β-Si3N4 [P63/m], vacancy of N next to interstitial H, charge +1, spin 1/2, on the N site with 3 Si at a mean 1.73 Å, about Cs symmetry, nucleus: N with 3 Si at 1.71 to 1.74 Å, 3.8 Å from the atom with the most spin, mean of 2 alike by HSE06 (remark: this charge is never the stable one) => isotropic part of the nitrogen-14 hyperfine tensor 7.79 MHz, ¹⁴N anisotropic hyperfine constant b (A∥ = a + 2b) 1.29 MHz, ¹⁴N nuclear quadrupole coupling constant -2.21 MHz, asymmetry parameter of the electric-field-gradient (EFG) tensor 0.15, ∫(ρ↑ − ρ↓) dV over the atom's Voronoi cell 0.023 electrons, net s-electron spin within the atom's projector augmented-wave sphere 0.003 electrons